Computed values

Task: estimate the BEEF-vdW result for monoclinic LaY2Fe4Ni5 (C2) (remark: doubtful: it includes the strain energy of another functional's geometry).
Answer: alloy formation enthalpy from the R-3m parent compounds LaY2Ni9 and LaY2Fe9 19.48 meV/atom

Task: estimate the BEEF-vdW result for rhombohedral LaY2Fe8Ni (R3m) (remark: doubtful: it includes the strain energy of another functional's geometry).
Answer: alloy formation enthalpy from the R-3m parent compounds LaY2Ni9 and LaY2Fe9 5.480 meV/atom